Calculated properties

Compound & Space group & Case & Theory & Remark & Result \\
\hline
GaBiIn2S6 & Cm & - & r²SCAN+rVV10 & - & electron effective mass 0.59 electron masses \\
NbNi & P4/mmm, No. 123 & same cell size and shape as NbPt & LDA & - & density of states within about 0.2 eV of the Fermi level 0.996 states/eV per atom; mean Fermi velocity 4.076 10⁵ m/s; largest spin moment on one atom 0.000 μB \\
PdMnO₂ & R3̄m, No. 166 & - & GGA-PBEsol & doubtful & shear modulus (Hill average) 75.28 GPa; Young's modulus (Hill average) 200.3 GPa; elastic constant C11 270.7 GPa; elastic constant C12 112.9 GPa; elastic constant C13 144.9 GPa; elastic constant C33 513.4 GPa \\
Li₂Be₂PAs & P4mm, No. 99 & - & PET-OMAD-S (machine-learned potential) & - & shear modulus (Hill average) 41.14 GPa; Young's modulus (Hill average) 100.8 GPa; elastic constant C11 158.3 GPa; elastic constant C12 20.32 GPa; elastic constant C13 22.24 GPa; elastic constant C33 109.2 GPa \\